{"compound": "InVP2I2", "space_group": "P-6m2, hexagonal", "system": "(0001) in-plane biaxial strain of -0.5%", "method": "PBE+D3(BJ)", "strain component in the direction normal to (0001) [%]": 0.103}
{"compound": "CdZn5Te6", "space_group": "Amm2", "method": "SevenNet-0+D3(BJ) (machine-learned potential)", "remark": "doubtful: it relaxed to a cell whose proportions differ from the given one's by over 8%", "wavenumber of the lowest-lying optical phonon at the Brillouin zone centre (negative if imaginary) [cm^-1]": -51.01}
{"compound": "InGaO3", "space_group": "R32, rhombohedral", "method": "DFT (PBEsol)", "C33 [GPa]": 260.4, "C44 [GPa]": 67.67, "isotropic Poisson ratio (VRH)": 0.326, "polycrystalline longitudinal elastic wave velocity v_l [km/s]": 6.476, "transverse wave speed c_T in a polycrystalline solid [km/s]": 3.294, "θ_D^el [K]": 491.5}
{"compound": "ZrSiO4", "space_group": "P63mc, hexagonal", "system": "(0001) in-plane biaxial strain of +3%", "method": "DFT (PBEsol)", "calculated smallest direct gap [eV]": 4.941}
{"compound": "NaLiAl2O4", "space_group": "Pc, monoclinic", "system": "(100) in-plane biaxial strain of -2%", "method": "MACE-MPA-0 (machine-learned potential)", "volume per atom [Å³ per atom]": 11.5}
{"compound": "Bi4SeTe5", "space_group": "Cm", "system": "at 4 GPa", "method": "r2SCAN+rVV10", "near-Fermi-level density of states (DOS, window half-width ≈ 0.2 eV) [states/eV per atom]": 0.038}
{"compound": "Zr2AgNi", "space_group": "P4/mmm, tetragonal", "method": "DFT (PBE)", "volume per atom [Å³ per atom]": 18.4}
{"compound": "Ta2Cr3Si", "space_group": "P63/mmc, hexagonal", "method": "DFT (PBE)", "volume per atom [Å³ per atom]": 13.8}
{"compound": "MoReS4", "space_group": "Pmma, orthorhombic", "system": "+3% strain along [010], no Poisson relaxation", "method": "PBE+D3(BJ)", "near-Fermi-level density of states (DOS, window half-width ≈ 0.4 eV) [states/eV per atom]": 0.461, "strain energy per atom [meV atom⁻¹]": 6.295, "uniaxial stress (tension positive) [GPa]": 3.522}
{"compound": "ZnP4", "space_group": "P41212, tetragonal", "system": "uniaxial strain ∥ [100]: -1.2%", "method": "DFT (PBEsol)", "length of lattice vector c [angstrom]": 14.43, "density [g cm⁻³]": 3.561, "average nearest-neighbour interatomic distance [angstrom]": 2.241, "d_min(Zn–first shell) [angstrom]": 2.492, "longest center-to-vertex distance in the Zn coordination polyhedron [angstrom]": 2.712, "mean transverse normal strain [%]": 0.361, "measured": "unstrained ZnP4 (P41212): a = 5.015, c = 14.54 Å"}
{"compound": "MoFeNi2P2", "space_group": "Amm2, orthorhombic", "method": "DFT (PBEsol)", "magnetic moment per atom [Bohr magnetons per atom]": 0.29}
{"compound": "V2TaNbC4", "space_group": "C2/m, monoclinic", "method": "DFT (PBE)", "remark": "doubtful: it includes the strain energy of another functional's geometry", "formation energy from the elements [eV/atom]": -0.53}